Mg2SiS4 (space group P-3m1) (ε = +2% along [11-20], all other strain components zero) was studied in HSE06, where its average nearest-neighbor distance equals 2.263 Å, its shortest Mg–neighbor distance in the first coordination shell equals 2.564 Å and its distance from Mg to its farthest first-shell neighbor equals 2.749 Å. DyFe3B2 (space group P6/mmm) (+2.25% shear deformation between [11-20] and [0001]) was studied in PBEsol (remark: doubtful: a reported test of magnetic order or of stability may not show what is said of it), where its magnetization M equals 1.21 Bohr magnetons per atom.